Simulation summary

Q: What does HSE give for monoclinic NaMg2AlSeS3 [Cm, #8] ((010) in-plane biaxial strain of +1%)?
A: The longest Se–X distance (X = first-shell neighbor) is 2.816 angstrom and the strain perpendicular to the (010) plane is -1.048 %.